Simulation summary

crystal & symmetry & system & functional & result \\
\hline
cubic PtTi$_3$N & Pm$\bar{3}$m, cubic & (310) surface & r2SCAN meta-GGA & surface formation energy 2.52 J/m^2 \\
cubic WCu$_6$SiSe$_8$ & F$\bar{4}$3m, cubic & - & r²SCAN+rVV10 & calculated band-gap energy 1.02 eV \\